Calculated properties

Q: What does PBEsol on HSE06 geometries give for C on O's site next to S on O's site in β-Ga2O3 (space group C2/m) (charge +1, spin 1/2, on the O site with 3 Ga at a mean 1.91 Å and the O site with 3 Ga at a mean 1.91 Å, about C1 symmetry, nucleus: Ga with 3 O at 1.80 to 1.82 Å and 1 S at 2.23 Å, 3.14 Å from the atom with the most spin) (remark: this charge is never the stable one)?
A: The ⁶⁹Ga quadrupole coupling constant is 27.8 MHz and the integrated spin magnetization in the atom's Voronoi volume is 0.009 electrons.

Q: What does r²SCAN on HSE06 geometries give for a pair made of N-site F and Ga-site Fe in wurtzite gallium nitride (space group No. 186) (charge +2, spin 5/2, about Cs symmetry, nucleus: Ga with 4 N at 1.93 to 1.96 Å, 3.2 Å from the atom with the most spin, mean of 2 alike, the lower in isotropic coupling's size of 2 such)?
A: The ⁶⁹Ga quadrupole coupling constant is -8.85 MHz and the integrated spin magnetization in the atom's Voronoi volume is 0.012 electrons.